DFT results

Task: estimate the DFT (r2SCAN) result for TmNiBi (F-43m).
Answer: magnetization M 0.61 μB/atom

Task: estimate the revTPSS result for VCuCl2F (C2/m) (at p = 3 GPa).
Answer: magnetization M 0.00 μB/atom

Q: What does DFT (PBEsol) give for pyrochlore In2Mn2O7 (spin-polarized, FM)?
A: The magnetization M is 0.55 μB/atom.

Task: estimate the DFT (PBEsol) result for scheelite-type samarium(III) arsenate.
Answer: magnetization M 0.83 μB/atom

Task: estimate the DFT (PBE) result for CrWN2 (P-6m2).
Answer: magnetization M 0.19 μB/atom

Task: estimate the DFT (r2SCAN) result for Mn2SbPb (P-6m2).
Answer: magnetization M 1.76 μB/atom

Task: estimate the DFT (PBE) result for FePtNi6 (Pmm2).
Answer: magnetization M 0.88 μB/atom

Task: estimate the DFT (PBEsol) result for Co3Ag3Sb2 (P4mm).
Answer: magnetization M 0.47 μB/atom

Q: What does PW91 give for orthorhombic PVO4 (Cmcm) (-2.4% uniaxial strain parallel to [100]) (remark: not the ground state)?
A: The magnetization M is 0.33 μB/atom.

Q: What does DFT (PBE) give for Hf3FeNi6 (P-1)?
A: The magnetization M is 0.06 μB/atom.

Task: estimate the DFT (r2SCAN) result for Sb2TiAlO6 (Pmm2).
Answer: magnetization M 0.08 μB/atom

Q: What does DFT (PBEsol) give for Ru2FeSn (Fm-3m) (-2.4% biaxial strain in the (001) plane)?
A: The magnetization M is 1.02 μB/atom.
In experiments on unstrained Ru2FeSn (Heusler, Fm-3m), the saturation moment per atom is 0.825 μB (77 K, in a field of 7 kOe).

Q: What does DFT (PBEsol) give for WVS2Se2 (P3m1)?
A: The magnetization M is 0.08 μB/atom.

Task: estimate the PBE+U result for Gd2ReC2 (Pnma).
Answer: magnetization M 2.86 μB/atom

Task: estimate the r²SCAN+rVV10 result for CuGaF4 (R-3m).
Answer: magnetization M 0.02 μB/atom

Task: estimate the DFT-LDA result for Mn4Ni3Pd (Im-3m).
Answer: magnetization M 0.00 μB/atom

Q: What does DFT (PBE) give for MnFeAs (P-62m) (+3% biaxial strain parallel to (10-10), zero out-of-plane strain)?
A: The magnetization M is 1.52 μB/atom.

Q: What does DFT (PBE) give for CaCdFe4O8 (R3m) (in the CaZnFe4O8 lattice)?
A: The magnetization M is 0.57 μB/atom.

Task: estimate the WC result for RuCo (R-3m) (remark: not the ground state).
Answer: magnetization M 0.42 μB/atom

Task: estimate the DFT (r2SCAN) result for La2FeAlO6 (R-3).
Answer: magnetization M 0.50 μB/atom

Q: What does DFT (PBE) give for Zr2FeB2 (P4/mbm) (sheared by +1.2% between the [001] and [100] axes)?
A: The magnetization M is 0.06 μB/atom.

Task: estimate the B3LYP result for Cr2OSI2 (Pmm2) (at 3 GPa).
Answer: magnetization M 1.00 μB/atom

Task: estimate the DFT (PBE) result for CoRu2Ni (P-6m2).
Answer: magnetization M 0.21 μB/atom

Q: What does DFT (r2SCAN) give for CdMnSeTe (Cm) (-0.75% uniaxial strain parallel to [100])?
A: The magnetization M is 0.00 μB/atom.